Simulation summary

| Formula | Space group | Case | Functional | Zero phonon line (electron capture at charge 0) [eV] | Relaxation energy (electron capture at charge 0) [eV] | Mean phonon energy (electron capture at charge 0) [meV] | Lower bound on the Huang Rhys factor (electron capture at charge 0) | Classical barrier to nonradiative capture (electron capture at charge 0) [eV] | Emission peak if radiative (electron capture at charge 0) [eV] |
|---|---|---|---|---|---|---|---|---|---|
| MgSnB₂O₆ | R3̄ | Be_B | r²SCAN with HSE06 band edges | 3.85 | 1.21 | 80 | 15.1 | 1.44 | 2.64 |